First-principles data

crystal  symmetry  system  functional  remark  result
HfO2  Pca21  Sr on Hf's site next to interstitial H, charge 0, spin 1/2, about C1 symmetry, nucleus: Hf with 7 O at 2.01 to 2.32 Å, 2.09 Å from the atom with the most spin  HSE06  this charge is never the stable one; the electron may be partly the host's own  net spin on the atom (in its Voronoi cell) -0.012 electrons; net s spin on the atom (in its PAW sphere) -0.001 electrons; net p spin on the atom (in its PAW sphere) -0.001 electrons; net d spin on the atom (in its PAW sphere) -0.011 electrons
amorphous Ga2O3  -  O atom (bonded to 3 Ga at 1.85 to 1.95 Å) (the 3rd highest in coupling of 3 such), defect-free, quenched sample 6  HSE06 on r²SCAN geometries  such values missed their lab check; a learned potential made the glass  quadrupole coupling C_Q of ¹⁷O 2.42 MHz
Cu (copper)  Fm-3m  randomly placed Ge atoms on Cu sites, 2.9 per 100 lattice sites  PBEsol  -  shortest distance from Ge to the nearest Ge 2.78 Å; shortest distance from Ge to the nearest Cu 2.46 Å; shortest distance from Cu to the nearest Cu 2.46 Å
Hf(NMe2)4 adsorbed on GaN(10-10), with one OH on each top Ga and one H on each top N  -  coverage 1.01 per nm², intact  HSE06-D3//r²SCAN+rVV10  not checked against measurements; at best metastable, as a reacted form is lower in r2SCAN+rVV10  adsorption energy (negative if bound) -1.48 eV